{"formula": "trigonal Ga3 In3 P4 Sb2", "sg": "P3m1", "case": "shear strain of +3% between the [11-20] and [1-100] directions", "xc": "PBEsol", "lowest optical-branch frequency at the BZ center (negative for an imaginary mode) [cm⁻¹]": 25.06}